Calculated properties

| crystal | symmetry | system | method | density of states N(E) averaged over approximately E_F ± 0.4 eV [states/eV per atom] |
|---|---|---|---|---|
| VCo3 | Pm-3m | Al replacing vanadium, 1 in 8 | MS-PBEl | 0.692 |
| Ni3CuAl2 | Cmmm | neutral missing Ni atom (next to 6 Al, 2 Cu and 4 Ni), 36-atom cell | r²SCAN | 0.451 |